First-principles data

We ran HSE06 on r2SCAN geometries on an O atom (bonded to 1 In, 1 Ga and 1 Zn at 1.88 to 2.07 Å) in a-InGaZnO$_{4}$ (low density, 4.75 g/cc) (pristine, quenched model 8) (remark: such values missed their lab check; a learned potential made the glass) and found that its ¹⁷O QCC (C_Q) is 5.54 MHz.

We ran HSE06 on r2SCAN geometries on an O atom (bonded to 2 In and 1 Ga; 3.23 Å from the defect) at interstitial H (charge +1; as a hydroxyl; nearest metals In at 2.6 Å, In at 2.7 Å, In at 2.7 Å, In at 3.0 Å and Ga at 3.0 Å) in a-InGaO (In:Ga = 1:1) (remark: such values missed their lab check; a learned potential made the glass; includes a lasting rearrangement of the glass) and found that its ¹⁷O QCC (C_Q) is 5.83 MHz.

We ran r²SCAN on an O atom (bonded to 3 In; 3.41 Å from the defect) at interstitial H (charge -1; as H on metal; nearest metals In at 2.1 Å, In at 2.2 Å, In at 2.2 Å, In at 2.9 Å and Zn at 2.9 Å) in non-crystalline In–Ga–Zn oxide with [In]:[Ga]:[Zn] = 5:1:6 (remark: such values missed their lab check; a learned potential made the glass; usually not the lowest form at this charge) and found that its ¹⁷O QCC (C_Q) is 3.26 MHz and its EFG asymmetry parameter η is 0.68.

We ran LAK on r2SCAN geometries on an O atom (bonded to 4 In; 2.54 Å from the defect) at an O vacancy holding two H (charge +2; as one H on metal and a hydroxyl; the missing O was bonded to 3 In and 1 Zn; nearest metals In at 2.0 Å, In at 2.5 Å, In at 2.6 Å, Zn at 2.6 Å and In at 3.6 Å) in amorphous In-Ga-Zn oxide (In:Ga:Zn = 5:1:3) (remark: such values missed their lab check; a learned potential made the glass) and found that its ¹⁷O QCC (C_Q) is 3.12 MHz.

When an O atom (bonded to 2 In, 1 Ga and 1 Zn; 2.58 Å from the defect) at an O vacancy holding two H (charge +2; as one H on metal and a hydroxyl; the missing O was bonded to 1 In, 1 Ga and 2 Zn; nearest metals Zn at 1.8 Å, Zn at 2.0 Å, Ga at 2.2 Å, In at 2.9 Å and Zn at 3.3 Å) in non-crystalline In–Ga–Zn oxide with [In]:[Ga]:[Zn] = 2:1:2 is calculated with r²SCAN (remark: such values missed their lab check; a learned potential made the glass), the ¹⁷O QCC (C_Q) is 2.36 MHz and the EFG asymmetry parameter η is 0.60.

We ran HSE06 on r2SCAN geometries on an O atom (bonded to 2 In and 2 Zn; 3.18 Å from the defect) at an O vacancy holding two H (charge +2; as one H on metal and a hydroxyl; the missing O was bonded to 2 In, 1 Ga and 1 Zn; nearest metals Ga at 1.9 Å, Zn at 2.4 Å, In at 2.7 Å, In at 3.0 Å and In at 3.7 Å) in amorphous In-Ga-Zn oxide (In:Ga:Zn = 3:2:1) (remark: such values missed their lab check; a learned potential made the glass) and found that its ¹⁷O QCC (C_Q) is 1.81 MHz.

When an O atom (neighbours In at 2.11 Å (which has 5 O), Ga at 2.12 Å (5 O), Zn at 2.18 Å (5 O), In at 2.24 Å (3 O); 2.36 Å from the defect) at an O vacancy holding one H (charge -1; as H on metal; the missing O was bonded to 2 In, 1 Ga and 1 Zn; nearest metals In at 2.0 Å, In at 2.2 Å, Ga at 2.2 Å, Zn at 2.3 Å and Ga at 3.5 Å) in amorphous In-Ga-Zn oxide (In:Ga:Zn = 1:3:2) is calculated with LAK on r2SCAN geometries (remark: such values missed their lab check; a learned potential made the glass; metals trap two of the electrons, and in HSE06 such forms are almost never as stable as charge +1), the ¹⁷O QCC (C_Q) is -2.84 MHz and the EFG asymmetry parameter η is 0.58.

We ran LAK on r2SCAN geometries on an O atom (bonded to 3 In; 3.46 Å from the defect) at interstitial H (charge +1; as a hydroxyl; nearest metals Zn at 2.5 Å, In at 2.7 Å, Zn at 2.7 Å, In at 2.8 Å and Zn at 2.8 Å) in amorphous In-Ga-Zn oxide (In:Ga:Zn = 3:1:1) (remark: such values missed their lab check; a learned potential made the glass) and found that its ¹⁷O QCC (C_Q) is 4.22 MHz.

We ran r²SCAN on an O atom (bonded to 2 In and 1 Ga; 3.49 Å from the defect) at an O vacancy (charge +2; the missing O was bonded to 1 In and 3 Zn; nearest metals In at 2.1 Å, Zn at 2.3 Å, Zn at 2.5 Å, Zn at 2.8 Å and Ga at 3.4 Å) in non-crystalline In–Ga–Zn oxide with [In]:[Ga]:[Zn] = 1:1:2 (remark: such values missed their lab check; a learned potential made the glass) and found that its ¹⁷O QCC (C_Q) is 5.90 MHz and its EFG asymmetry parameter η is 0.44.

We ran r2SCAN with semicore states on an O atom (bonded to 1 In and 3 Zn at 1.91 to 2.23 Å) in amorphous In-Zn oxide (In:Zn = 1:1) (defect-free, quenched sample 4) (remark: such values missed their lab check; a learned potential made the glass) and found that its ¹⁷O QCC (C_Q) is 2.96 MHz.

When an O atom (bonded to 4 In; to 3 In without the defect; 2.67 Å from the defect) at an O vacancy holding two H (charge 0; as two H on metals; the missing O was bonded to 4 In; nearest metals In at 2.1 Å, In at 2.2 Å, In at 2.3 Å, In at 2.3 Å and In at 3.4 Å) in non-crystalline In–Ga–Zn oxide with [In]:[Ga]:[Zn] = 10:1:1 is calculated with r²SCAN (remark: such values missed their lab check; a learned potential made the glass), the ¹⁷O QCC (C_Q) is 2.74 MHz and the EFG asymmetry parameter η is 0.60.

We ran HSE06 on r2SCAN geometries on an O atom (bonded to 2 In and 2 Ga; to 1 In and 2 Ga without the defect; 3.65 Å from the defect) at interstitial H (charge -1; as H on metal; nearest metals Zn at 1.7 Å, Ga at 1.7 Å, Ga at 3.1 Å, Ga at 3.4 Å and Zn at 3.5 Å) in non-crystalline In–Ga–Zn oxide with [In]:[Ga]:[Zn] = 2:2:1 (remark: such values missed their lab check; a learned potential made the glass; usually not the lowest form at this charge) and found that its ¹⁷O QCC (C_Q) is -1.71 MHz.

We ran r²SCAN on an O atom (bonded to 2 In, 1 Ga and 1 Zn; 3.88 Å from the defect) at an O vacancy (charge +2; the missing O was bonded to 3 In and 1 Zn; nearest metals Zn at 2.1 Å, In at 2.4 Å, In at 2.7 Å, In at 2.8 Å and Ga at 3.2 Å) in non-crystalline In–Ga–Zn oxide with [In]:[Ga]:[Zn] = 4:1:1 (remark: such values missed their lab check; a learned potential made the glass; includes a lasting rearrangement of the glass) and found that its ¹⁷O QCC (C_Q) is 2.42 MHz and its EFG asymmetry parameter η is 0.40.

We ran LAK on r2SCAN geometries on an O atom (bonded to 2 In, 1 Ga and 1 Zn; 2.66 Å from the defect) at an O vacancy (charge 0; the missing O was bonded to 1 In and 2 Ga; nearest metals Ga at 1.6 Å, Ga at 1.6 Å, In at 2.1 Å, Zn at 3.2 Å and In at 3.2 Å) in non-crystalline In–Ga–Zn oxide with [In]:[Ga]:[Zn] = 2:1:1 (remark: such values missed their lab check; a learned potential made the glass) and found that its ¹⁷O QCC (C_Q) is -1.91 MHz.

When an O atom (bonded to 2 In and 2 Ga at 1.87 to 2.48 Å) in amorphous In-Ga-Zn oxide (In:Ga:Zn = 1:2:1) (defect-free, quenched sample 4) is calculated with LAK on r2SCAN geometries (remark: such values missed their lab check; a learned potential made the glass), the ¹⁷O QCC (C_Q) is 2.84 MHz.

When an O atom (bonded to 1 Ga and 3 Zn at 1.86 to 2.14 Å) in non-crystalline In–Ga–Zn oxide with [In]:[Ga]:[Zn] = 1:3:6 (pristine, quenched model 1) is calculated with r²SCAN (remark: such values missed their lab check; a learned potential made the glass), the ¹⁷O QCC (C_Q) is 2.56 MHz and the EFG asymmetry parameter η is 0.67.

We ran LAK on r2SCAN geometries on an O atom (bonded to 1 In, 1 Ga and 2 Zn; 3.55 Å from the defect) at an O vacancy holding one H (charge -1; as H on metal; the missing O was bonded to 2 In and 1 Ga; nearest metals Ga at 1.7 Å, In at 2.1 Å, Zn at 2.7 Å, In at 3.4 Å and Zn at 3.5 Å) in non-crystalline In–Ga–Zn oxide with [In]:[Ga]:[Zn] = 4:2:3 (remark: such values missed their lab check; a learned potential made the glass; it may ionize in a larger cell; metals trap two of the electrons, and in HSE06 such forms are almost never as stable as charge +1; includes a lasting rearrangement of the glass) and found that its ¹⁷O QCC (C_Q) is -3.05 MHz.

We ran LAK on r2SCAN geometries on an O atom (bonded to 1 In and 2 Ga; 2.29 Å from the defect) at an O vacancy holding one H (charge -1; as H on metal; the missing O was bonded to 2 In, 1 Ga and 1 Zn; nearest metals Zn at 1.9 Å, Ga at 2.0 Å, In at 2.1 Å, In at 2.4 Å and Ga at 3.4 Å) in non-crystalline In–Ga–Zn oxide with [In]:[Ga]:[Zn] = 3:1:2 (remark: such values missed their lab check; a learned potential made the glass; it may ionize in a larger cell; metals trap two of the electrons, and in HSE06 such forms are almost never as stable as charge +1) and found that its ¹⁷O QCC (C_Q) is -4.39 MHz.

When an O atom (bonded to 4 In at 2.15 to 2.29 Å) in a-InGaO (In:Ga = 3:1) (pristine, quenched model 3) is calculated with r2SCAN with semicore states (remark: such values missed their lab check; a learned potential made the glass), the ¹⁷O QCC (C_Q) is 4.74 MHz.

We ran LAK on r2SCAN geometries on an O atom (bonded to 3 Ga; 2.71 Å from the defect) at interstitial H (charge -1; as a hydroxyl; nearest metals Ga at 2.4 Å, Ga at 2.4 Å, Ga at 2.8 Å, Ga at 3.2 Å and Ga at 3.4 Å) in a-Ga$_{2}$O$_{3}$ (remark: such values missed their lab check; a learned potential made the glass; metals trap two of the electrons, and in HSE06 such forms are almost never as stable as charge +1; includes a lasting rearrangement of the glass) and found that its ¹⁷O QCC (C_Q) is 5.12 MHz.

We ran LAK on r2SCAN geometries on an O atom (bonded to 1 Ga and 3 Zn; 3.79 Å from the defect) at interstitial H (charge -1; as H on metal; nearest metals Zn at 1.7 Å, In at 1.9 Å, Zn at 2.5 Å, In at 2.9 Å and Zn at 3.2 Å) in non-crystalline In–Ga–Zn oxide with [In]:[Ga]:[Zn] = 1:1:4 (remark: such values missed their lab check; a learned potential made the glass; usually not the lowest form at this charge) and found that its ¹⁷O QCC (C_Q) is 1.65 MHz.

We ran r²SCAN on an O atom (bonded to 4 In; 2.93 Å from the defect) at interstitial H (charge +1; as a hydroxyl; nearest metals In at 2.6 Å, In at 2.6 Å, In at 2.6 Å, In at 3.1 Å and In at 3.5 Å) in a-In$_{2}$O$_{3}$ (remark: such values missed their lab check; a learned potential made the glass; the sign means little, as η is near 1) and found that its ¹⁷O QCC (C_Q) is 1.65 MHz and its EFG asymmetry parameter η is 0.92.

We ran r²SCAN on an O atom (bonded to 2 Ga and 1 Zn at 1.84 to 2.01 Å) in amorphous Ga-Zn oxide (Ga:Zn = 5:1) (defect-free, quenched sample 2) (remark: such values missed their lab check; a learned potential made the glass) and found that its ¹⁷O QCC (C_Q) is 5.67 MHz and its EFG asymmetry parameter η is 0.41.

When an O atom (bonded to 1 In and 3 Zn; 2.95 Å from the defect) at an O vacancy holding one H (charge -1; as H on metal; the missing O was bonded to 4 Zn; nearest metals Zn at 1.8 Å, Zn at 1.9 Å, Zn at 2.2 Å, Zn at 2.8 Å and Zn at 3.4 Å) in a-InZnO (In:Zn = 1:5) is calculated with r²SCAN (remark: such values missed their lab check; a learned potential made the glass; it may ionize in a larger cell; metals trap two of the electrons, and in HSE06 such forms are almost never as stable as charge +1), the ¹⁷O QCC (C_Q) is -2.57 MHz and the EFG asymmetry parameter η is 0.84.

When an O atom (bonded to 3 In and 1 Ga; 3.16 Å from the defect) at an O vacancy (charge 0; the missing O was bonded to 2 In and 1 Ga; nearest metals In at 1.5 Å, In at 1.8 Å, Ga at 1.9 Å, Ga at 3.5 Å and In at 3.6 Å) in a-InGaO (In:Ga = 2:1) is calculated with HSE06 on r2SCAN geometries (remark: such values missed their lab check; a learned potential made the glass), the ¹⁷O QCC (C_Q) is 1.30 MHz.